DFT results

HSE06 predicts that Al4GeSb2Te in I-42m has a theoretical band gap E_g of 1.58 eV.

r2SCAN predicts that Sc4AsS3 in I4/mmm has a theoretical band gap E_g of 0.00 eV.

HSE06 gives NaGeSbO5 in C2/c a theoretical band gap E_g of 4.10 eV.

r2SCAN predicts that Ca2LaGa4 in Immm has a theoretical band gap E_g of 0.00 eV.